Computed values

Formula, Space group, System, Method, Remark, Result
trigonal MnSe2Zn, #164, "(10-10) facet, 13.0 Å film", PBEsol, -, mean density of states in a window of roughly ±0.2 eV centred on EF 0.317 states/eV per atom; degree of spin polarisation around EF 1.27 %; maximum local spin moment 4.060 μ_B
B1 HfN, -, "(001) facet, 9.0 Å film", PBE, -, mean density of states in a window of roughly ±0.2 eV centred on EF 0.409 states/eV per atom
RuCoSi2, -, "(001) film, about 9 Å thick, with Ni for the outermost Ru", LDA, -, mean density of states in a window of roughly ±0.2 eV centred on EF 0.684 states/eV per atom
NiTh, -, "(100) surface slab, about 14 Å thick, with Hf for the outermost Th", PBEsol, -, mean density of states in a window of roughly ±0.2 eV centred on EF 1.023 states/eV per atom
Ga3PBi2, Imm2, "(100) surface, 6.4 Å film", LDA, doubtful, mean density of states in a window of roughly ±0.2 eV centred on EF 0.112 states/eV per atom
tetragonal CoFe2Pd, #123, -, LDA, -, mean density of states in a window of roughly ±0.2 eV centred on EF 0.833 states/eV per atom; mean Fermi speed 2.950 10⁵ m/s; degree of spin polarisation around EF -60.26 %; maximum local spin moment 2.738 μ_B
orthorhombic GeSiW, #63, "(001) facet, 11.6 Å film", PBE, -, mean density of states in a window of roughly ±0.2 eV centred on EF 0.625 states/eV per atom
Hf2TaC3, I4/mmm, "(001) surface, 13.6 Å film", PBE, -, mean density of states in a window of roughly ±0.2 eV centred on EF 0.177 states/eV per atom
Nb3V2N5, Amm2, "(010) surface, 7.1 Å film", PBE, -, mean density of states in a window of roughly ±0.2 eV centred on EF 0.563 states/eV per atom
tetragonal Ag2AuTi, #123, "(110) facet, 9.5 Å film", PBEsol, -, mean density of states in a window of roughly ±0.2 eV centred on EF 0.715 states/eV per atom; degree of spin polarisation around EF 16.40 %; maximum local spin moment 0.969 μ_B
MoReS4, Pm, "sheet, 1 layer", rev-vdW-DF2, -, mean density of states in a window of roughly ±0.2 eV centred on EF 0.523 states/eV per atom
CsCl-type AlFe, -, "(110) facet, 10.1 Å film", MS2, -, mean density of states in a window of roughly ±0.2 eV centred on EF 0.445 states/eV per atom; degree of spin polarisation around EF -23.08 %; maximum local spin moment 2.283 μ_B
tetragonal Si2W, -, "(101) facet, 6.0 Å film", PBEsol, -, mean density of states in a window of roughly ±0.2 eV centred on EF 0.659 states/eV per atom
monoclinic Cu6Ni, #12, "(100) facet, 8.4 Å film", MS2, "doubtful: the k-mesh, or the interpolation on it, may be too coarse", mean density of states in a window of roughly ±0.2 eV centred on EF 0.447 states/eV per atom
Ge2HfSi4Ta2, -, "(001) surface slab, about 13 Å thick (on the ordered crystal's own axes)", PBEsol, -, mean density of states in a window of roughly ±0.2 eV centred on EF 0.492 states/eV per atom
trigonal C3Hf2Ti, #164, "(10-10) facet, 11.1 Å film", LDA, -, mean density of states in a window of roughly ±0.2 eV centred on EF 0.446 states/eV per atom